DFT results

[r²SCAN] TbAsS in Pnma: g(E_F) = 0.005 per eV per atom
[r²SCAN] Sn2IrMg2 in C2/m: calculated fundamental gap including spin–orbit effects = 0.00 eV
[r2SCAN+rVV10] GaYCl4 in C2/c: number of 4d electrons per yttrium atom in filled states = 1.6, number of 4s electrons per gallium atom in filled states = 1.9, DOS-weighted average of E − E_VBM over occupied Ga 4s states = -2.26 eV, number of 4p electrons per gallium atom in filled states = 0.8, number of 3p electrons per chlorine atom in filled states = 5.4, DOS-weighted average of E − E_VBM over occupied Cl 3p states = -2.44 eV
[r²SCAN] TaNpSrO6 in P-31c: m_e* = 7.40 m_0
[r²SCAN] ZrDyLiS4 in Imma: cell volume per atom = 23 Å³ per atom
[r²SCAN] alpha-ZnP2O6: energy above the hull (EAH) = 0.0 meV atom⁻¹, cohesive energy per atom = 5.03 eV/atom, crystal density = 3.63 g/cm3; vs lab value: ZnP2O6 (amorphous): density 2.88 g/cm³ (melt-quenched glass)
[r2SCAN+U] ZnNi2SbO6 in R3: ⟨V_Bader⟩(Zn) = 9.1 Å^3, ⟨V_Bader⟩(Ni) = 8.2 Å^3, ⟨V_Bader⟩(Sb) = 9.2 Å^3, ⟨V_Bader⟩(O) = 11.5 Å^3
[r²SCAN] PaSrNa2F8 in I-4m2: m_e* (DOS) = 13 m_0, effective DOS N_c (T = 300 K) = 1.2e+21 per cm³, gap to the next-higher conduction band in the same spin channel = 0.02 eV, energy distance to the bottom of the conduction band of opposite spin = 0.65 eV, m*_DOS,h = 22 m_0, N_V (300 K) = 2.7e+21 per cm³